Zr<sub>3</sub>Fe<sub>2</sub>Si<sub>4</sub> (space group C2/m), (010) facet, 7.8 Å thick film
functional: LDA
workfunction: 4.30 eV